r2SCAN+rVV10 gives Mg5Ca3F16 (010) (P2/c) a surface energy γ of 1.0 J/m^2.